When Li<sub>2</sub>NbO<sub>6</sub>Ta (space group No. 146) is calculated with r²SCAN0 (remark: doubtful: it includes the strain energy of another functional's geometry), the enthalpy of mixing ΔH<sub>mix</sub> from the R3c end members LiNbO<sub>3</sub> and LiTaO<sub>3</sub> is 2.028 meV/atom.